Calculations on the (10-11) surface of FeCu2Al4 (R-3m) (10.5 Å film) with PBEsol yield an E<sub>surf</sub> of 1.64 J m-2. With PBEsol, we obtain for a W-for-Ti substitution (WTi) in cubic TiCoCuAl (F-43m) (1 in 8) a near-Fermi-level density of states (DOS, window half-width ≈ 0.4 eV) of 0.717 states/eV per atom. Calculations on a Mo-for-Cr substitution (MoCr) (4-fold site) in tetragonal MgCr<sub>5</sub>Se<sub>8</sub> (I-4m2) (1 in 10) with WC (remark: doubtful: the average over energy may be far from the value at the Fermi level itself, and can even change the other way) yield a near-Fermi-level density of states (DOS, window half-width ≈ 0.4 eV) of 0.340 states/eV per atom and a spin polarisation near the Fermi level of 70.13 %. With HSE06, we obtain for GaAlIn3BP6 (Cm) a mass per unit volume of 4.182 g/cm3, a ⟨d<sub>NN</sub>⟩ of 2.282 Å, a lattice parameter along the a axis of 20.37 Å, a b of 3.863 Å, a unit-cell parameter c of 6.438 Å and a conventional-cell β of 90.05 degrees. Calculations on the (100) surface of Cd2SeTe (P4/nmm) (8.3 Å film) with HSE06 yield a CBM depth below vacuum of 3.62 eV. With PBEsol, we obtain for a neutral Ba vacancy (VBa) (site 2 of 2) in trigonal Ba<sub>3</sub>In<sub>2</sub>WO<sub>9</sub> (P-3m1) (45-atom cell) a calculated widest DOS gap near the Fermi level E<sub>F</sub> of 2.779 eV and a calculated HOMO-LUMO energy gap ΔE<sub>HL</sub> of 0.000 eV. With r²SCAN, we obtain for monoclinic AgSi<sub>2</sub>As<sub>3</sub> (Cc) an elastic Debye temperature θ<sub>D</sub> of 318.2 K. With r2SCAN+rVV10, we obtain for the neutral Sn self-interstitial (Sn<sub>i</sub>) in hexagonal Hf<sub>5</sub>Sn<sub>3</sub> (P6<sub>3</sub>/mcm) (32-atom cell, Hf-rich) (remark: doubtful) an E<sub>f</sub> of 1.02 eV.